Calculated properties

[GGA-PBEsol] L12 Ir3Zr(111) surface (Pm-3m), 13.8 Å film (remark: doubtful: it includes the strain energy of another functional's geometry): γ_surf = 2.71 J/m2